When the (010) surface of NbTiGe2 in Cmmm (9.5 Å film) is calculated with PBE, the work function Φ is 3.75 eV.
When trigonal MnSe in No. 164 is calculated with LDA, the largest atomic spin magnetic moment is 4.220 Bohr magnetons.